Li2GeTeO6 (space group R3); DFT (r2SCAN); net magnetization: 0.0 μB per atom
Ac2Th5Ni12 (space group P6/mmm); r2SCAN+rVV10; crystal density: 10.08 g/cm3; cohesive energy per atom: 5.49 eV atom⁻¹; density of states at the Fermi level: 0.975 per eV per atom
rhombohedral BaFeO3 (space group R3m), neutral O vacancy; DFT (r2SCAN); change in net spin moment caused by a single vacancy: 2 Bohr magnetons
rhombohedral Zr2AsTe2 (space group R-3m); r2SCAN+rVV10; ΔEf: -1.2 eV atom⁻¹
CdS on Ga3InAs4 at +0% strain, anion first; HSE06 with PBE spin-orbit shift and PBE potential alignment (remark: positive if it keeps its carrier in the second material); valence band edge offset: 1.03 eV; conduction-band discontinuity ΔEC: 0.254 eV
rhombohedral Y2GeI2 (space group R3m); r2SCAN+rVV10; crystal density: 5.07 g/cm3; energy above the convex hull of competing phases: 122 meV/atom; cohesive energy per atom: 4.45 eV atom⁻¹
CaHgO2 (space group R-3m), start: r²SCAN; GW (G₀W₀@r2SCAN); calculated energy band gap: 4.4 eV
monoclinic Cs3ScICl5 (space group P2_1/m); r2SCAN+rVV10; average volume per atom: 37 Å3/atom
rhombohedral LiGdOSe (space group R-3m); DFT (r2SCAN); maximum on-site magnetic moment: 6.85 Bohr magnetons; volume magnetization μ0M: 0.00 T; energetic preference for ferromagnetism over the lowest-lying alternative ordering: -4 meV per magnetic atom
monticellite (CaMgSiO4) (space group Pnma); DFT (r2SCAN); net magnetization: 0.0 μB per atom
Si: silicon with 1 B added and 2 Si removed, structure 834f14; our DFT code (PBEsol); ΔE vs. initial structure: -2.87 eV
layered LiCrO2; DFT (r2SCAN); crystal density: 4.36 g/cm3; cohesive energy per atom: 5.12 eV atom⁻¹
orthorhombic Ba2ScAlPo5 (space group Cmc2_1), H interstitial defect; r2SCAN, against HSE06's band edges; EC − ED: 0.55 eV; acceptor energy level EA measured from the top of the valence band: 0.74 eV; energy separation between the deepest defect level and the nearest band edge: 0.55 eV; ΔE_form(H_i, q = +1, EF = E_VBM) for a H2 gas reservoir: 0.95 eV
Tl2Cd3Br8 (space group R-3m); r2SCAN+rVV10; crystal density: 5.32 g/cm3; energy above the convex hull of competing phases: 47 meV/atom; cohesive energy per atom: 2.57 eV atom⁻¹
PrCo2Ge2 (space group I4/mmm), (001) surface; DFT (r2SCAN); r2SCAN E_ads(CH4, molecular): -0.13 eV
rhombohedral ZnSc2Ga2O7 (space group R3m); DFT (r2SCAN); crystal density: 5.05 g/cm3; energy above the convex hull of competing phases: 44 meV/atom; cohesive energy per atom: 5.66 eV atom⁻¹
ScCu2Al (space group Fm-3m); DFT (r2SCAN); ΔEf: -0.4 eV atom⁻¹
silicon containing 10^19.8 gallium atoms per cm³ and grown at 680 °C; VASP (PBEsol with hybrid band edges) (remark: in holes, at the solubility limit); log₁₀(doping limit/cm⁻³): 18.78
Ca in Ga14In22N36 (700 nm thick, doping 2.5E17 cm-3); HSE06 with charge correction, band edges from PBE+U corrected to HSE06; defect energy level relative to the valence band maximum: 0.4593 eV
hexagonal YF3 (space group P6_3/m), (21-30) facet; DFT (r2SCAN); γ_surf: 0.6 J m⁻²
Y2Cu10Sb2H (space group P-4m2); DFT (r2SCAN); average volume per atom: 15 Å3/atom
δ-YH2 (space group Fm-3m); DFT (PBE); net magnetization: 0.0 μB per atom
tetragonal HoCuP2 (space group P4/nmm); DFT (r2SCAN) (remark: 4f moments left out); net magnetization: 0.0 μB per atom
hexagonal AcN (space group P6_3mc), (11-20) facet; r2SCAN+rVV10; ionization potential: 1.9 eV